HSE06 gives CdBeTe2 (P3m1, trigonal) a computed smallest valence-to-conduction band separation at the same k-point of 2.10 eV.

revTPSS predicts that AlB2-type VB2 (P6/mmm, hexagonal) has a ρ_calc of 5.22 g/cm3 and a Fermi-level density of states of 0.40 per eV per atom. When it is measured, the density is 5.1 g/cm³ (hexagonal, theoretical density).

r2SCAN gives Ni4O3 (Pm-3m, cubic) an enthalpy of formation of -0.8 eV per atom.

r2SCAN gives LiMgOF(001) surface (P4/nmm, tetragonal) a surface energy per unit area of 0.5 J/m^2.